Calculations on ruthenium aluminum phosphide (Ru<sub>2</sub>AlP) in No. 123 with r2SCAN yield a 300 K lattice-scattering resistivity in the basal plane of 6.629 micro-ohm cm, a phonon contribution to the c-axis resistivity at 300 K of 8.133 micro-ohm cm, an electron-phonon interaction constant lambda of 0.234 and an electron mean free path at 300 K of 27.21 nm.
Calculations on titanium tungsten ruthenium carbide (TiWRuC) in No. 187 with r2SCAN yield a 300 K lattice-scattering resistivity in the basal plane of 27.02 micro-ohm cm, a phonon contribution to the c-axis resistivity at 300 K of 119.5 micro-ohm cm, an electron-phonon interaction constant lambda of 0.531 and an electron mean free path at 300 K of 3.985 nm.
Calculations on the Ta-Ir-Ni-Zn compound TaIrNiZn in No. 119 with PBEsol (remark: doubtful) yield a 300 K lattice-scattering resistivity in the basal plane of 38.61 micro-ohm cm, a phonon contribution to the c-axis resistivity at 300 K of 55.53 micro-ohm cm, an electron-phonon interaction constant lambda of 0.095 and an electron mean free path at 300 K of 23.59 nm.
With r2SCAN, we obtain for tantalum titanium tungsten carbide (Ta<sub>2</sub>TiWC<sub>2</sub>) in No. 156 (remark: doubtful) a 300 K lattice-scattering resistivity in the basal plane of 38.46 micro-ohm cm, a phonon contribution to the c-axis resistivity at 300 K of 74.92 micro-ohm cm, an electron-phonon interaction constant lambda of 0.156 and an electron mean free path at 300 K of 12.19 nm.
With PBEsol, we obtain for the Ir-Ru compound IrRu in No. 141 a 300 K lattice-scattering resistivity in the basal plane of 6.223 micro-ohm cm, a phonon contribution to the c-axis resistivity at 300 K of 6.843 micro-ohm cm, an electron-phonon interaction constant lambda of 0.501 and an electron mean free path at 300 K of 6.844 nm.
With r2SCAN, we obtain for VRu in P4/nmm a 300 K lattice-scattering resistivity in the basal plane of 21.55 micro-ohm cm, a phonon contribution to the c-axis resistivity at 300 K of 42.40 micro-ohm cm, an electron-phonon interaction constant lambda of 0.723 and an electron mean free path at 300 K of 3.976 nm.
Calculations on Sc2TeS in P63/mmc (-3.6% biaxial strain in the (0001) plane, other dimensions held) with r2SCAN yield a 300 K lattice-scattering resistivity in the basal plane of 19.46 micro-ohm cm, a phonon contribution to the c-axis resistivity at 300 K of 36.15 micro-ohm cm, an electron-phonon interaction constant lambda of 0.117 and an electron mean free path at 300 K of 18.37 nm.
Calculations on zirconium gallium germanide (ZrGa<sub>2</sub>Ge) in No. 123 with PBEsol yield a 300 K lattice-scattering resistivity in the basal plane of 26.91 micro-ohm cm, a phonon contribution to the c-axis resistivity at 300 K of 36.05 micro-ohm cm, an electron-phonon interaction constant lambda of 1.236 and an electron mean free path at 300 K of 3.423 nm.
Calculations on lutetium scandium sulfide (LuSc<sub>2</sub>S<sub>3</sub>) in No. 164 with r2SCAN (remark: doubtful) yield a 300 K lattice-scattering resistivity in the basal plane of 36.73 micro-ohm cm, a phonon contribution to the c-axis resistivity at 300 K of 38.37 micro-ohm cm, an electron-phonon interaction constant lambda of 0.942 and an electron mean free path at 300 K of 2.685 nm.
With r2SCAN, we obtain for the Ru-Ir-Cu compound RuIr<sub>2</sub>Cu in No. 123 a 300 K lattice-scattering resistivity in the basal plane of 9.988 micro-ohm cm, a phonon contribution to the c-axis resistivity at 300 K of 13.14 micro-ohm cm, an electron-phonon interaction constant lambda of 0.494 and an electron mean free path at 300 K of 6.268 nm.
Calculations on the Ba-Sr-Cu-Zn compound BaSrCuZn in No. 160 (cell parameters taken from BaSrPtZn) with PBEsol yield a 300 K lattice-scattering resistivity in the basal plane of 27.91 micro-ohm cm, a phonon contribution to the c-axis resistivity at 300 K of 37.61 micro-ohm cm, an electron-phonon interaction constant lambda of 0.339 and an electron mean free path at 300 K of 6.578 nm.
Calculations on the Y-Ag-Al compound Y<sub>3</sub>Ag<sub>2</sub>Al in No. 164 with r2SCAN yield a 300 K lattice-scattering resistivity in the basal plane of 51.19 micro-ohm cm, a phonon contribution to the c-axis resistivity at 300 K of 79.52 micro-ohm cm, an electron-phonon interaction constant lambda of 0.486 and an electron mean free path at 300 K of 4.170 nm.
Calculations on CaRh2Ge2 in I4/mmm with PBEsol yield a 300 K lattice-scattering resistivity in the basal plane of 17.42 micro-ohm cm, a phonon contribution to the c-axis resistivity at 300 K of 8.905 micro-ohm cm, an electron-phonon interaction constant lambda of 0.210 and an electron mean free path at 300 K of 14.00 nm.
With r2SCAN, we obtain for RuPt2AuAl2 in P-4m2 (remark: doubtful) a 300 K lattice-scattering resistivity in the basal plane of 22.34 micro-ohm cm, a phonon contribution to the c-axis resistivity at 300 K of 81.77 micro-ohm cm, an electron-phonon interaction constant lambda of 0.266 and an electron mean free path at 300 K of 6.545 nm.
Calculations on the Ta-Nb-W compound Ta<sub>2</sub>NbW<sub>5</sub> in No. 115 with r2SCAN yield a 300 K lattice-scattering resistivity in the basal plane of 4.509 micro-ohm cm, a phonon contribution to the c-axis resistivity at 300 K of 4.572 micro-ohm cm, an electron-phonon interaction constant lambda of 0.199 and an electron mean free path at 300 K of 20.47 nm.
With r2SCAN, we obtain for NbZn2Ga in P4/mmm a 300 K lattice-scattering resistivity in the basal plane of 6.872 micro-ohm cm, a phonon contribution to the c-axis resistivity at 300 K of 7.615 micro-ohm cm, an electron-phonon interaction constant lambda of 0.141 and an electron mean free path at 300 K of 25.32 nm.